Relaxed structures from a DFT study of the reaction O-H* + O-Ti(OEt)3* → (O)2Ti(OEt)2* + EtOH (later ligand exchange; following O-H* + Ti(OEt)4 → O-Ti(OEt)3* + EtOH; the grafted Ti is bonded to one O and one OH of the surface) on hydroxylated anatase TiO2(001), with 4.7 terminal OH per nm²

They can include metastable forms and reference structures, such as a clean host or a free molecule. Learned potentials proposed many of the starting structures, and made any amorphous part.

A slab (C4H20O80Ti37), relaxed in r2SCAN+rVV10 with the first 63 atoms held:
141
Lattice="11.3252 0 0 0 11.3252 0 0 0 27.5" pbc="T T F"
H 8.209 0.358 6
H 1.219 0.565 6.51
H 5.074 3.08 6.616
O 7.602 0.597 6.709
H 11.316 2.146 6.725
O 0.296 0.587 6.818
O 3.492 0.589 6.821
H 3.692 1.567 6.768
H 7.426 2.144 6.76
O 11.254 3.138 6.787
O 4.137 3.077 6.883
O 7.269 3.125 6.881
O 0.017 5.879 7.621
O 3.733 5.895 7.627
O 7.56 5.909 7.598
O 11.28 9.149 7.622
O 3.805 9.166 7.598
O 7.571 9.197 7.658
Ti 11.31 4.165 8.206
Ti 3.755 10.856 8.22
Ti 7.536 10.867 8.233
Ti 3.772 4.221 8.28
Ti 7.527 4.213 8.252
Ti 11.322 10.812 8.269
Ti -0.001 7.499 8.414
Ti 3.772 7.538 8.405
Ti 7.549 7.511 8.417
O 5.666 11.151 8.643
O 1.909 3.917 8.657
O 9.411 4.004 8.693
O 9.453 11.131 8.65
O 5.644 4.198 8.778
O 5.663 7.532 8.775
O 9.434 7.519 8.785
O 1.884 7.566 8.78
O 1.871 10.9 8.752
O 3.765 3.738 10.233
O 7.541 3.722 10.218
O 11.323 3.737 10.187
O 7.551 11.246 10.197
O 11.315 11.25 10.237
O 3.781 11.277 10.204
O 3.774 7.502 10.328
O 7.546 7.479 10.333
O 11.324 7.494 10.337
Ti 1.874 3.714 10.639
Ti 9.431 3.734 10.633
Ti 5.655 11.305 10.639
Ti 9.438 11.298 10.65
Ti 5.659 3.75 10.664
Ti 1.887 7.501 10.727
Ti 5.658 7.518 10.728
Ti 9.437 7.509 10.728
Ti 1.89 11.271 10.658
O 1.876 1.839 11.058
O 5.665 1.846 11.059
O 9.434 1.844 11.06
O 1.883 5.615 11.093
O 5.657 5.631 11.125
O 9.435 5.617 11.103
O 1.894 9.389 11.119
O 5.66 9.404 11.093
O 9.427 9.398 11.096
O 5.639 11.294 12.617
O 9.439 11.291 12.628
O 1.876 3.726 12.675
O 5.665 3.728 12.692
O 9.426 3.726 12.682
O 1.884 7.511 12.669
O 5.658 7.517 12.699
O 9.435 7.504 12.691
O 1.885 11.292 12.654
Ti 1.883 9.413 13.037
Ti 5.65 9.416 13.025
Ti 9.436 9.41 13.024
Ti 5.649 1.839 13.098
Ti 1.878 1.856 13.107
Ti 9.423 1.851 13.096
Ti 1.886 5.611 13.096
Ti 5.672 5.592 13.121
Ti 9.432 5.589 13.127
O 3.766 9.42 13.431
O 7.544 9.427 13.404
O 11.322 9.403 13.427
O 3.759 1.847 13.546
O 7.543 1.819 13.511
O 11.313 1.825 13.532
O 3.786 5.624 13.536
O 7.545 5.635 13.574
O 11.321 5.61 13.55
O 5.663 1.522 15.018
O 9.423 1.593 15.048
O 1.902 6.041 14.988
O 1.879 9.386 14.995
O 5.658 9.441 14.97
O 9.431 9.403 14.968
O 1.861 1.655 15.074
O 5.646 5.758 15.135
O 9.446 5.794 15.105
Ti 7.544 9.393 15.317
Ti 11.317 9.397 15.346
Ti 3.769 9.424 15.351
Ti 3.772 1.417 15.53
Ti 7.532 1.352 15.493
Ti 11.314 1.407 15.505
Ti 0.02 6.086 15.513
Ti 3.778 6.098 15.489
Ti 7.556 6.048 15.568
O 3.825 7.771 16.127
O 7.534 7.751 16.097
O 7.567 11.006 16.14
O 11.305 11.053 16.121
O 11.285 7.771 16.156
O 3.744 11.043 16.157
O 3.859 2.474 16.933
H 0.231 4.037 16.923
O 0.337 5.036 16.921
O 3.396 5.003 16.93
O 7.477 2.353 16.961
O 11.232 2.52 16.952
H 3.74 3.464 16.986
H 2.444 5.017 17.148
O 7.591 5.159 17.116
H 10.49 2.627 17.591
Ti 7.748 3.68 18.147
O 9.456 3.469 18.761
H 10.242 6.033 18.905
O 6.541 3.735 19.442
H 4.74 4.7 19.379
H 4.659 2.938 19.5
H 11.31 3.862 19.51
C 10.265 4.065 19.769
C 5.189 3.824 19.86
C 10.025 5.557 19.861
H 8.989 5.767 20.139
H 10.673 5.996 20.622
H 10.048 3.569 20.721
C 5.114 3.934 21.367
H 4.072 4.016 21.682
H 5.651 4.817 21.716
H 5.548 3.052 21.84

A slab (C4H20O80Ti37), relaxed in r2SCAN+rVV10 with the first 63 atoms held:
141
Lattice="11.3252 0 0 0 11.3252 0 0 0 27.5" pbc="T T F"
H 8.209 0.358 6
H 1.219 0.565 6.51
H 5.074 3.08 6.616
O 7.602 0.597 6.709
H 11.316 2.146 6.725
O 0.296 0.587 6.818
O 3.492 0.589 6.821
H 3.692 1.567 6.768
H 7.426 2.144 6.76
O 11.254 3.138 6.788
O 4.137 3.077 6.883
O 7.269 3.125 6.881
O 0.017 5.879 7.621
O 3.733 5.895 7.627
O 7.56 5.909 7.598
O 11.28 9.149 7.622
O 3.805 9.166 7.598
O 7.571 9.197 7.658
Ti 11.31 4.165 8.206
Ti 3.755 10.856 8.22
Ti 7.536 10.867 8.233
Ti 3.772 4.221 8.28
Ti 7.527 4.213 8.252
Ti 11.322 10.812 8.269
Ti -0.001 7.499 8.414
Ti 3.772 7.538 8.405
Ti 7.549 7.511 8.417
O 9.453 11.131 8.65
O 5.666 11.151 8.643
O 1.91 3.917 8.657
O 9.411 4.004 8.693
O 5.644 4.198 8.778
O 5.663 7.532 8.775
O 9.434 7.519 8.785
O 1.884 7.566 8.78
O 1.871 10.9 8.752
O 3.765 3.738 10.233
O 7.541 3.722 10.218
O 11.323 3.737 10.187
O 7.551 11.246 10.197
O 11.315 11.25 10.237
O 3.781 11.277 10.204
O 3.774 7.502 10.328
O 7.546 7.479 10.333
O 11.324 7.494 10.337
Ti 1.874 3.714 10.639
Ti 9.431 3.734 10.633
Ti 5.655 11.305 10.639
Ti 9.438 11.298 10.65
Ti 5.659 3.75 10.664
Ti 1.887 7.501 10.727
Ti 5.658 7.518 10.728
Ti 9.437 7.51 10.728
Ti 1.89 11.271 10.658
O 1.876 1.839 11.058
O 5.665 1.846 11.06
O 9.434 1.844 11.06
O 1.883 5.615 11.093
O 5.657 5.632 11.125
O 9.435 5.617 11.103
O 1.894 9.389 11.119
O 5.66 9.404 11.093
O 9.427 9.398 11.096
O 5.641 11.294 12.617
O 9.438 11.291 12.629
O 1.877 3.727 12.675
O 5.666 3.728 12.692
O 9.426 3.726 12.682
O 1.885 7.512 12.668
O 5.659 7.517 12.699
O 9.437 7.505 12.691
O 1.886 11.292 12.653
Ti 1.884 9.413 13.038
Ti 5.65 9.416 13.026
Ti 9.436 9.41 13.025
Ti 5.653 1.838 13.099
Ti 1.88 1.855 13.108
Ti 9.423 1.851 13.098
Ti 1.886 5.611 13.093
Ti 5.672 5.591 13.12
Ti 9.435 5.589 13.125
O 3.767 9.421 13.432
O 7.545 9.426 13.405
O 11.323 9.406 13.428
O 3.761 1.848 13.547
O 7.543 1.822 13.514
O 11.313 1.827 13.534
O 3.787 5.625 13.535
O 11.322 5.609 13.548
O 7.546 5.637 13.571
O 5.664 1.514 15.018
O 1.902 6.047 14.985
O 1.88 9.381 14.996
O 5.659 9.436 14.971
O 9.432 9.393 14.969
O 1.862 1.647 15.073
O 9.422 1.591 15.051
O 5.647 5.752 15.137
O 9.448 5.8 15.101
Ti 7.544 9.388 15.319
Ti 11.318 9.396 15.348
Ti 3.77 9.419 15.354
Ti 7.532 1.348 15.5
Ti 3.773 1.411 15.53
Ti 11.314 1.405 15.506
Ti 0.022 6.089 15.511
Ti 3.778 6.096 15.485
Ti 7.559 6.047 15.561
O 7.53 7.745 16.102
O 3.829 7.765 16.131
O 7.571 10.999 16.14
O 11.304 11.051 16.122
O 11.287 7.772 16.161
O 3.745 11.037 16.159
O 3.86 2.473 16.927
O 11.239 2.521 16.948
H 0.233 4.037 16.916
O 0.338 5.035 16.917
O 3.386 4.994 16.919
O 7.468 2.336 16.974
H 3.73 3.463 16.969
H 2.434 5.012 17.137
O 7.611 5.142 17.101
H 10.504 2.628 17.597
Ti 7.759 3.677 18.146
H 5.249 6.016 18.743
O 9.469 3.458 18.756
H 10.126 6.053 18.879
H 4.532 3.675 19.299
O 6.566 3.786 19.452
H 11.31 3.939 19.487
C 10.261 4.096 19.756
C 9.954 5.576 19.844
C 5.129 5.697 19.779
C 5.285 4.197 19.896
H 8.916 5.742 20.145
H 4.133 5.996 20.112
H 5.87 6.212 20.394
H 10.6 6.052 20.584
H 10.076 3.594 20.712
H 5.18 3.869 20.936

A slab (C4H20O80Ti37), relaxed in r2SCAN+rVV10 with the first 63 atoms held:
141
Lattice="11.3252 0 0 0 11.3252 0 0 0 27.5" pbc="T T F"
H 8.209 0.358 6
H 1.219 0.565 6.51
H 5.074 3.08 6.616
O 7.602 0.597 6.709
H 11.316 2.146 6.725
O 0.296 0.587 6.818
O 3.492 0.589 6.821
H 3.692 1.567 6.768
H 7.426 2.144 6.76
O 11.254 3.138 6.788
O 4.137 3.077 6.883
O 7.269 3.125 6.881
O 0.017 5.879 7.621
O 3.733 5.895 7.627
O 7.56 5.909 7.598
O 11.28 9.149 7.622
O 3.805 9.166 7.598
O 7.571 9.197 7.658
Ti 11.31 4.165 8.206
Ti 3.755 10.856 8.22
Ti 7.536 10.867 8.233
Ti 3.772 4.221 8.28
Ti 7.527 4.213 8.252
Ti 11.322 10.812 8.269
Ti -0.001 7.499 8.414
Ti 3.772 7.538 8.405
Ti 7.549 7.511 8.417
O 9.453 11.131 8.65
O 5.666 11.151 8.643
O 1.91 3.917 8.657
O 9.411 4.004 8.693
O 5.644 4.198 8.778
O 5.663 7.532 8.775
O 9.434 7.519 8.785
O 1.884 7.566 8.78
O 1.871 10.9 8.752
O 3.765 3.738 10.233
O 7.541 3.722 10.218
O 11.323 3.737 10.187
O 7.551 11.246 10.197
O 11.315 11.25 10.237
O 3.781 11.277 10.204
O 3.774 7.502 10.328
O 7.546 7.479 10.333
O 11.324 7.494 10.337
Ti 1.874 3.714 10.639
Ti 9.431 3.734 10.633
Ti 5.655 11.305 10.639
Ti 9.438 11.298 10.65
Ti 5.659 3.75 10.664
Ti 1.887 7.501 10.727
Ti 5.658 7.518 10.728
Ti 9.437 7.51 10.728
Ti 1.89 11.271 10.658
O 1.876 1.839 11.058
O 5.665 1.846 11.06
O 9.434 1.844 11.06
O 1.883 5.615 11.093
O 5.657 5.632 11.125
O 9.435 5.617 11.103
O 1.894 9.389 11.119
O 5.66 9.404 11.093
O 9.427 9.398 11.096
O 5.649 11.3 12.631
O 9.443 11.288 12.62
O 1.881 3.718 12.671
O 5.652 3.723 12.693
O 9.436 3.715 12.684
O 1.883 7.505 12.68
O 5.65 7.524 12.684
O 9.433 7.507 12.69
O 1.898 11.292 12.656
Ti 1.887 9.409 13.037
Ti 5.653 9.419 13.024
Ti 9.438 9.406 13.023
Ti 9.438 1.844 13.087
Ti 1.896 1.861 13.097
Ti 5.669 1.855 13.106
Ti 1.876 5.608 13.117
Ti 5.646 5.609 13.121
Ti 9.424 5.587 13.122
O 0 9.382 13.424
O 3.77 9.387 13.43
O 7.546 9.404 13.407
O 0.017 1.8 13.526
O 7.551 1.807 13.52
O 7.536 5.608 13.541
O 3.775 1.809 13.557
O 3.762 5.596 13.552
O 11.308 5.592 13.556
O 9.449 1.56 15.02
O 1.872 5.976 15.026
O 5.652 5.951 15.047
O 1.884 9.442 14.992
O 5.66 9.456 14.971
O 9.434 9.475 14.969
O 1.884 1.747 15.116
O 5.681 1.684 15.089
O 9.408 5.862 15.074
Ti 3.773 9.433 15.349
Ti 7.547 9.423 15.32
Ti 11.32 9.409 15.343
Ti 0.014 1.413 15.495
Ti 7.57 1.394 15.513
Ti 3.78 1.457 15.538
Ti 3.753 6.128 15.519
Ti 7.528 6.111 15.511
Ti 11.315 6.087 15.525
O 7.564 7.803 16.118
O 11.281 7.798 16.147
O 0.018 11.077 16.121
O 3.783 11.105 16.122
O 7.53 11.052 16.135
O 3.782 7.83 16.164
O 0.049 5.045 16.938
O 3.703 5.088 16.93
O 7.781 2.347 17.018
O 3.849 2.528 17.013
O 11.085 2.494 16.979
H 0.015 4.049 16.997
H 3.639 4.092 16.962
O 7.413 5.14 17.009
H 10.204 2.404 17.376
H 4.598 2.608 17.648
Ti 7.375 3.727 18.118
H 9.569 6.332 18.486
O 5.705 3.419 18.797
H 5.134 6.034 19.014
O 8.647 3.947 19.337
H 3.843 3.95 19.444
H 10.655 4.303 19.453
C 9.588 6.17 19.563
C 4.88 4.043 19.779
C 9.725 4.697 19.875
C 5.244 5.501 19.96
H 8.675 6.579 20
H 10.442 6.713 19.971
H 6.272 5.603 20.316
H 4.988 3.487 20.716
H 4.585 5.967 20.695
H 9.737 4.518 20.955
